Computed values

Within ωB97M-V//ωB97X-D3(BJ), the gas-phase insertion WH2Cp2 + SiF2 → WH(SiHF2)Cp2 (remark: this method missed its lab check on transition metals' reaction enthalpies) is found to have a ΔH_rxn at 298 K of -181.9 kJ/mol, a ΔrG(100 °C, 1 bar) of -117.9 kJ/mol, a ΔrG(200 °C, 1 bar) of -100.3 kJ/mol, a ΔrG(300 °C, 1 bar) of -82.7 kJ/mol and a ΔrG(400 °C, 1 bar) of -65.3 kJ/mol.

Within ωB97M-V//ωB97X-D3(BJ), the gas-phase formation of TiCl₂I₂ and HCl from TiCl₃I and HI by protonolysis (remark: this method missed its lab check on transition metals' reaction enthalpies) is found to have a ΔH_rxn at 298 K of 14.6 kJ/mol, a ΔrG(100 °C, 1 bar) of 15.2 kJ/mol, a ΔrG(200 °C, 1 bar) of 15.7 kJ/mol, a ΔrG(300 °C, 1 bar) of 16.2 kJ/mol and a ΔrG(400 °C, 1 bar) of 16.9 kJ/mol.